Calculated properties

According to HSE06 ΔSCF on r²SCAN+rVV10 geometries, a surface Zn atom (bonded to 4 O; 1.0 Å below the adsorbate-free surface's top heavy atom; one of 2 alike) beside intact adsorbed SiF4 on amorphous InGaZnO4 with 6.9 OH per nm² (coverage 0.86 per nm²) (remark: its lab check passed, but had no case like this; one small patch, and a learned potential made the glass; the surface is metastable, as it has a lower form; a bond of the surface opens) has a core-level Zn 2p3/2 binding-energy shift (relative to the substrate's own line) of 0.49 eV. According to HSE06 ΔSCF on r²SCAN+rVV10 geometries, a surface Zn atom (bonded to 3 F and O; 1.4 Å below the surface's top heavy atom; one of 4 alike) of fluorinated wurtzite ZnO(10-10), with 11.9 F per nm² (remark: its lab check passed, but had no case like this; the surface is metastable, as it has a lower form) has a core-level Zn 2p3/2 binding-energy shift (relative to the substrate's own line) of 0.85 eV.